First-principles data

the gas-phase dissociative electron attachment e⁻ + BCl3(thf) → BCl2(thf)⁻ (rearranged) + Cl, thf: tetrahydrofuran by ωB97M-V//ωB97X-D3(BJ) (remark: not checked against measurements) → thermodynamic energy threshold E_thr at 0 K 3.78 eV